DFT results

formula & space group & theory & distance to the next valence band [eV] \\
\hline
K2TiSi6O15 & P21 & DFT-r2SCAN & 0.00 \\
TiCl$_4$ & P2$_1$/c & r2SCAN+rVV10 & 0.00 \\
CsTlF$_2$ & C2/m & DFT-r2SCAN & 0.24 \\
Na2CeGeSe4 & #10 & r2SCAN+rVV10 & 0.82 \\
Cs4OsO6 & R-3c & DFT-r2SCAN & 0.00 \\
Ba$_2$Mg$_{12}$Sn$_7$ & P-3 & DFT-r2SCAN & 0.03 \\
SrTi(AsO$_4$)$_2$ & P-3 & DFT-r2SCAN & 0.36 \\
Li2YReN4 & C2 & DFT-r2SCAN & 0.05 \\
Cd3SnS2F6 & C2/m & DFT-r2SCAN & 0.01 \\
Rb$_3$DyHo$_2$S$_6$ & C2/m & r2SCAN+rVV10 & 0.00 \\
C$_{16}$H$_{13}$N$_3$S$_2$ & P2$_1$ & r2SCAN+rVV10 & 0.10 \\
RbLiSeO4 & P63 & DFT-r2SCAN & 0.00 \\